According to B3LYP-D4/C-PCM, the fourth transition state in the aqueous cleavage of the B-O bond of B(OH)2-OSi(OH)3 (a cluster model of borosilicate glass) by HF (1 further explicit water, etchant at 1 mol/L, associative path; at this point: B-O breaks) has a B-O bond distance (bond to the leaving group) of 1.925 Å and an unsigned wavenumber of the imaginary mode of 187 cm-1.